First-principles data

| crystal | symmetry | system | theory | remark | result |
|---|---|---|---|---|---|
| [Ga(C₄H₅NO₄)(H₂O)₃]+ in water | - | octahedral, singlet, ligand bound by 1 amine N and 2 carboxyl O; ligand, in any protonation state: iminodiacetate | ωB97M-V/SMD//B3LYP-D4 with no outer waters | - | smallest Wiberg index between gallium and a coordinated carboxyl oxygen 0.46; largest Wiberg index of the Ga–O bonds to carboxyl donor atoms 0.47; Ga–ligand Wiberg bond order (amine N donor) 0.39; smallest Wiberg bond order among the Ga–OH2 bonds 0.36; max. WBI(Ga–OH2) 0.39 |
| Si₂N₂O | Cmc2₁ | defect pair of a N antisite on the O site and interstitial H, charge +1, spin 1/2, about Cs symmetry, nucleus: Si with 4 N at 1.70 to 1.78 Å, 1.78 Å from the atom with the most spin, mean of 2 alike | PBEsol on HSE06 geometries | - | net spin within the atom's Voronoi cell -0.007 electrons |
| wurtzite GaN with 8.33% Zn and 4.17% Ta on the cation sublattice | - | stress-free, one Ga₄₂Zn₄Ta₂N₄₈ SQS, most favourable unconstrained ferroelectric reversal path identified in a cell of 48 f.u. | PBEsol | not checked against measurements | ferroelectric switching barrier 107.2 meV per formula unit |
| amorphous Al₂O₃ film surface with an areal OH density of 7.2/nm² | - | reaction O-H* + MoO2Cl2 → O-MoO2Cl* + HCl at a full inhibitor layer of ethanol (bound by EtOH + OH* → C2H5O* + H2O; 5.4 per nm²), lateral cell area 1.11 nm², under 10 Pa of gas | transition-state theory on rev-vdW-DF2//r2SCAN+rVV10 | not checked against measurements; one patch of a glass that a learned potential made; the slab has a lower form; with estimated vibrations | log10(r_net / s⁻¹) per site at 250 °C, competing reactions neglected -0.4; log10(r_net / s⁻¹) per site at 400 °C, competing reactions neglected -0.6; log10(r_net / s⁻¹) per site at 550 °C, competing reactions neglected -0.6 |
| gas-phase reaction Sb(NHMe)3 → SbH(NHMe)2 + HN=CH2 | - | - | PBE0-D3(BJ) | not checked against measurements | reaction enthalpy at 298 K 128.6 kJ mol⁻¹; ΔS of reaction at T = 298 K and p = 1 bar 158 J/(mol K) |
| NH₂/NH-terminated β-Si₃N₄(0001) (6.0 NH₂ nm⁻², 6.0 NH nm⁻²) | - | reaction N-H* + SiH4 → N-SiH3* + H2 (first ligand exchange), 1.50 nm² supercell | transition-state theory on ωB97M-V//r2SCAN+rVV10 with a CCSD(T) cluster correction | r2SCAN+rVV10 missed its lab check on barriers | lg(k/s⁻¹), adsorbed state → TS, at 300 °C -2.2; lg(k/s⁻¹), adsorbed state → TS, at 400 °C -0.2 |
| initially bare CoSi2(111), ending in a Si-Co-Si trilayer, after adsorbing 16.4 F per nm² | - | reaction F(g) → F(surface), 1.10 nm² supercell | RPBE//r2SCAN+rVV10 | not checked against measurements; a rebuilt layer, which a real surface needn't reach; r2SCAN+rVV10's magnetism here may be an artefact | mean ΔE_rxn from zero up to this coverage -4.61 eV |
| adsorbate-free Ru(0001) surface | - | ordered monolayer of the thiol C12H26S (R-SH → RS* + ½ H2, R = dodecyl) | rev-vdW-DF2 | this kind of calculation missed its lab check | most favourable monolayer density in terms of energy per molecule (of 3.97, 4.54 and 5.29) 3.97 molecules/nm² |
| amorphous ternary oxide containing indium and zinc in a mole ratio of 2 to 1 | - | In atom (bonded to 5 O; 3.90 Å from the defect) at an O vacancy holding one H (charge +1; as H on metal; the missing O was bonded to 4 In; nearest metals In at 2.1 Å, In at 2.2 Å, In at 2.6 Å, In at 3.0 Å and In at 3.5 Å) | r2SCAN | such values missed their lab check, which had only other elements; a learned potential made the glass | indium-115 quadrupolar coupling C_Q -113 MHz; electric-field-gradient (EFG) asymmetry η 0.08 |
| atomic H adsorbed on a free monolayer of h-BN | - | adsorbate surface density 0.74 × 10¹⁸ m⁻² | RPBE-D3//r2SCAN+rVV10 | not checked against measurements | binding energy to the surface (negative if bound) -0.04 eV; adsorption energy E_ads, with ½ E(H₂) as the adsorbate reference 2.25 eV |
| a parallel bilayer of Bi2Se3 on InSe in AbbA BcAbC stacking | - | sites lettered from the bottom, anions in capitals, strained to a common lattice | HSE06-D3(BJ) on r2SCAN+rVV10 geometries | not checked against measurements; rough at this method's coarser settings | out-of-plane potential difference (top minus bottom, in vacuum) 9.2 mV |
| gadolinium-doped wurtzite GaN (16.7% of cation sites) | - | (0001) film, 0% epitaxial strain, one Ga₄₀Gd₈N₄₈ SQS supercell | r2SCAN+rVV10 | not checked against measurements | piezoelectrically stiffened longitudinal sound velocity along the c axis 6.75 km s⁻¹ |
| ligand-exchange pathway from MoF₆ + SiH₂Cl₂ to MoClF₅ + SiH₂ClF in the gas phase | - | - | CCSD(T)//ωB97X-D3(BJ) | not checked against measurements | enthalpy of reaction at 298 K -22.1 kJ mol⁻¹ |
| initially bare Pt(111), after adsorbing 7.5 Br per nm² | - | removal of one surface atom as PtBr(g), 0.80 nm² cell | rev-vdW-DF2//r2SCAN+rVV10 | not checked against measurements; a rebuilt layer, which a real surface needn't reach; an upper bound | ΔE_removal at the most favorable site found, with any ligands drawn from the surface 4.43 eV |
| O-deficient site (V_O) with added H close to the a-HfO₂/a-InGa₃Zn₂O₈ interface | - | in the amorphous HfO₂, 0.1 Å away from interface 2 | HSE06 | one site in one model | net magnetic moment (spin only) in charge state +1 0.00 μB; shortest bond length of the H atom, to In, charge state +1 1.986 Å; IAO charge of the H atom, charge state +1 -0.34 e |
| Fe-substituted m-phase Hf₀.₅Zr₀.₅O₂ (P21/c) with a Fe cation fraction of 18.8% and a compensating O-vacancy fraction of 4.69% | - | σ = 0, single SQS configuration, Hf₁₃Zr₁₃Fe₆O₆₁ | r2SCAN+rVV10 | an electronic state is unsure | effective coordination number around Fe 5.0; average bond length of Fe 1.998 Å; effective coordination number around Hf 6.4; average bond length of Hf 2.109 Å; effective coordination number around Zr 6.6; average bond length of Zr 2.135 Å |
| diamond (C) | - | interstitial Ru, atoms exchanged with reservoirs of the pure elements | rev-vdW-DF2 with HSE06 band edges | a lower state may be missing; not converged with the cell's size; not checked against measurements | formation energy (EF = Eg/2) 19.74 eV; favored charge state for the Fermi level at the gap center 0.00 e |
| an O vacancy holding one H in amorphous Ga-Zn oxide (Ga:Zn = 2:1) | - | mean over sites | HSE06 (relaxed in HSE06) | a learned potential made the glass; not checked against measurements | smallest single-jump barrier for metal-bonded H to form a hydroxyl group, charge state +1 1.37 eV; lowest barrier for a single H hop between metal atoms, charge state +1 1.87 eV |
| gas-phase reaction GaMe2(NEt2) → GaHMe2 + EtN=CHMe | - | - | PBE0-D3(BJ) | not checked against measurements | reaction enthalpy at 298 K 127.4 kJ mol⁻¹; ΔS of reaction at T = 298 K and p = 1 bar 182 J/(mol K) |
| the reaction AlH2(hfac)* → AlH2* + hfac* on Rh(111) | - | hfac: hexafluoroacetylacetonate | RPBE//rev-vdW-DF2 | only an estimate, as no saddle converged | reaction barrier measured from the adsorbed reactant 1.14 eV; transition-state energy relative to the gas-phase reactant 0.36 eV |
| one adsorbed Ir atom at an A-type step (square microfacet) of Ir(111) with an alternating Ir–Mn step edge | - | - | transition-state theory on RPBE with PBEsol's prefactor | the same calculation in r2SCAN+rVV10 missed its lab check on barriers; the adatom is metastable, as it's lower once it enters or rearranges the surface; the added element's arrangement is assumed; the prefactor is assumed, and may be tenfold off | Γex per path for step descent at 25 °C 3.4e+09 s⁻¹; Γex per path for step descent at 100 °C 1.3e+10 s⁻¹; Γex per path for step descent at 250 °C 6.2e+10 s⁻¹ |
| bare monoclinic WO₃(001) substrate | - | ordered monolayer of the thiol C11H22S (R-SH → RS* + H*, R = undec-10-enyl, H* on a surface anion) | r2SCAN+rVV10 on rev-vdW-DF2 geometries | this kind of calculation missed its lab check; at one density or more, protons moved, so the layer isn't quite the equation's product | molecular surface concentration (1.84 or 3.69, whichever has the lower energy per molecule) 3.69 molecules/nm² |
| low quartz (SiO₂) | - | Fe-on-Si substitution, μ_tot(q = 0) = 4 μB, μ_tot(q = -1) = 5 μB, q = -1 in a metastable atomic configuration | r2SCAN + one-dimensional multiphonon theory with HSE06 coupling | from an extrapolated curve; other routes probably dominate; depends on where the coupling is taken; such values missed their lab check badly, and real capture can be far faster | direct MPE hole capture cross section at 300 K (initial charge -1) 1.7e-20 cm² |
| reaction Al(acac)(CH3)* → Al(acac)* + CH3* on Mo(111) | - | acac: acetylacetonate | r2SCAN+rVV10//rev-vdW-DF2 | the same calculation in rev-vdW-DF2 missed its lab check | reaction barrier measured from the adsorbed reactant 0.70 eV |